HI adsorbed on Mo(110) already carrying 2.9 (CH₃)₃CN adsorbates per square nanometre, 1.75 nm² surface supercell; RPBE//rev-vdW-DF2 (remark: the same calculation in rev-vdW-DF2 missed its lab check on clean surfaces; an adsorbed state may be short-lived; the clean surface's cell may differ in width); change in adsorption energy from the clean surface (positive if weaker): 0.76 eV
N2 adsorbed on Ru(0001) precovered with 1.3 cod per nm², 1.59 nm² cell, cod: 1,5-cyclooctadiene; rev-vdW-DF2 (remark: this method missed its lab check on clean surfaces; the clean surface's cell may differ in width); change in adsorption energy from the clean surface (positive if weaker): -0.03 eV
SiH₃ on Rh(211) in the presence of preadsorbed acac (1.7 ligands/nm²), 1.78 nm² cell, acac: acetylacetonate; r2SCAN+rVV10//rev-vdW-DF2 (remark: the same calculation in rev-vdW-DF2 missed its lab check on clean surfaces; an adsorbed state may be short-lived; a bond is so stretched that an adsorbate may be little more than its pieces; the clean surface was searched harder than the layer; the slab's lower magnetic state isn't used; the clean surface's cell may differ in width); change in adsorption energy from the clean surface (positive if weaker): 0.00 eV
Si₂Cl₆ adsorbed on Ni/Si-terminated NiSi(111) precovered with 0.6 iPr-dad per nm², 1.54 nm² cell, iPr-dad: 1,4-diisopropyl-1,4-diazabutadiene; rev-vdW-DF2 (remark: this method missed its lab check on clean surfaces; the clean surface's cell may differ in width); change in adsorption energy from the clean surface (positive if weaker): -0.12 eV